Crystal, Symmetry, System, Functional, Result
Mo2SSeTe2, -, nanosheet, HSE06 hybrid DFT, unit cell dimension a 3.357 Å; cell parameter along the b axis 5.778 Å; thickness between the outermost atoms 3.779 Å
ordered Sn0.5Ge0.5, "Cm, No. 8", "P at the Ge position (P(Ge)) (next to 2 Ge and 2 Sn), 1 in 18", r2SCAN meta-GGA, unit cell dimension a 14.31 Å; cell parameter along the b axis 4.358 Å; c-axis lattice parameter 6.104 Å; mean dopant–neighbour distance over the 4 closest atoms 2.571 Å; volume change per atom -0.109 %
K3TeH, Pm-3m, "S substituting for Te, 1 in 8", r2SCAN meta-GGA, unit cell dimension a 5.303 Å; mean dopant–neighbour distance over the 12 closest atoms 3.666 Å; volume change per atom -1.961 %
Ca3Ta3WN8, R-3m, "Cl substituting for N (6-fold site), 1 in 16", r2SCAN meta-GGA, unit cell dimension a 6.299 Å; c-axis lattice parameter 17.07 Å; mean dopant–neighbour distance over the 6 closest atoms 2.504 Å; volume change per atom 4.449 %
BaYF5, "C2/c, No. 15", "H at the F position (H(F)) (2-fold site), 1 in 20", HSE06 hybrid DFT, unit cell dimension a 4.431 Å; cell parameter along the b axis 16.21 Å; c-axis lattice parameter 5.903 Å; mean dopant–neighbour distance over the 2 closest atoms 2.341 Å; volume change per atom -0.018 %
CaMg6Zn6, P6/mmm, -, r2SCAN meta-GGA, unit cell dimension a 5.406 Å; c-axis lattice parameter 9.561 Å
Ba4PbSn3O12, "Im-3m, No. 229", "Cr at the Sn position (Cr(Sn)), 1 in 6", r2SCAN meta-GGA, unit cell dimension a 8.292 Å; mean dopant–neighbour distance over the 6 closest atoms 1.980 Å; volume change per atom -1.736 %
PtCu, Pmc21, -, r2SCAN meta-GGA, unit cell dimension a 3.781 Å; cell parameter along the b axis 8.039 Å; c-axis lattice parameter 5.340 Å